DFT results

Compound & Symmetry & Functional & Result \\
\hline
Tl2ZnSe2 & P-4m2 & r²SCAN+rVV10 & electron DOS mass 0.25 m_e; m*$_e$ along the lightest axis 0.23 m_e; heaviest principal electron mass 0.31 m_e; CB to CB+1 separation ΔE at the CBM k-point 1.38 eV; m*$_{DOS}$,h 1.02 m_e; lowest hole effective mass in any crystal direction 0.32 m_e \\
LiCaAs & Pnma & DFT (r2SCAN) & electron DOS mass 1.38 m_e; m*$_e$ along the lightest axis 0.37 m_e; heaviest principal electron mass 1.29 m_e; CB to CB+1 separation ΔE at the CBM k-point 0.53 eV; m*$_{DOS}$,h 0.51 m_e; lowest hole effective mass in any crystal direction 0.24 m_e \\
3R-molybdenum sulfide selenide & - & r²SCAN+D4 & electron DOS mass 2.77 m_e; smallest vertical gap to the next band up among states near the conduction band edge 0.74 eV; m*$_e$ along the lightest axis 0.70 m_e; heaviest principal electron mass 0.81 m_e; CB to CB+1 separation ΔE at the CBM k-point 0.88 eV; m*$_{DOS}$,h 0.85 m_e \\
aluminum monosulfide (AlS) & #160 & r²SCAN+rVV10 & electron DOS mass 1.37 m_e; m*$_e$ along the lightest axis 0.49 m_e; heaviest principal electron mass 0.83 m_e; CB to CB+1 separation ΔE at the CBM k-point 1.66 eV; m*$_{DOS}$,h 3.20 m_e; lowest hole effective mass in any crystal direction 0.28 m_e \\